Ni-terminated δ-Ni2Si(100) with subsurface interstitial H, axes b < a < c, the most weakly bound atom of an adsorbed layer of 9.6 H atoms/nm² (5 per cell), with the others left on the surface, most stable site up to 2.15 Å deep by RPBE on rescaled rev-vdW-DF2 geometries (remark: the same calculation in rev-vdW-DF2 missed its lab check on pure metals; reference state: metastable, as a structure with two adatoms bonded lies lower) => energy with respect to surface-adsorbed H 0.82 eV